| Formula | Space group | Theory | Anisotropy constant K in r2SCAN [MJ/m³] | Anisotropy energy per magnetic atom in r2SCAN [meV] | Orbital moment of the most magnetic atom in r2SCAN [μB] |
|---|---|---|---|---|---|
| KCoFe3O7 | P3 | r2SCAN with spin-orbit coupling in second variation | 0.17 | 0.043 | 0.013 |
| Tl2CuFeF6 | I4/mmm, No. 139 | r2SCAN with spin-orbit coupling in second variation | 1.21 | 1.123 | 0.045 |